Calculated properties

tetragonal GeP
functional: HSE06
N(E) within ~0.4 eV of E_F: 0.206 states/eV per atom

Nb3V3C5N (P4/mmm)
functional: PBEsol
N(E) within ~0.4 eV of E_F: 0.555 states/eV per atom